Calculations on HfNb3C4 in Cmmm with GGA-PBEsol yield an electronic density of states near the Fermi level (within about 0.2 eV) of 0.348 states/eV per atom, a polycrystalline shear modulus in the Voigt-Reuss-Hill approximation of 211.8 GPa, an isotropic Young's modulus in the Voigt–Reuss–Hill (VRH) scheme of 515.4 GPa, a ν (Hill average) of 0.217, an isotropic aggregate VP of 7.937 km s⁻¹ and a speed of sound (shear waves, polycrystal) of 4.773 km s⁻¹.